rock-salt KBr (Fm-3m) was studied in PBE+D3, where its incompressibility equals 16 GPa. When KBr (Fm-3m) is measured, the bulk modulus is 14.8 GPa (rocksalt, 293 K).
O4 Si1 Zr1 (I41/amd) was studied in revPBE+D3, where its incompressibility equals 214 GPa. Experiment gives it a bulk modulus of 225 GPa (zircon).